Calculated properties

## NiAg2Al3 intermetallic (No. 123), neutral Ag on the Ni site, supercell size: 24 atoms, reference: pure elements
GGA-PBE results
defect formation energy: 1.99 eV

## gallium aluminum sulfide GaAlS3 (No. 12), (100) surface, 7.6 Å slab
RPBE results
electron affinity: 4.47 eV

## InBi, (100) film, about 10 Å thick
LDA results
mean density of states in a window of roughly ±0.2 eV centred on EF: 0.404 states/eV per atom

## (001)-oriented r-Al2Ti surface, 12.1 Å slab
GGA-PBEsol results
average nearest-neighbour interatomic distance: 2.712 angstrom
geometric slab thickness excluding atomic radii: 10.25 angstrom
smallest interatomic separation: 2.674 angstrom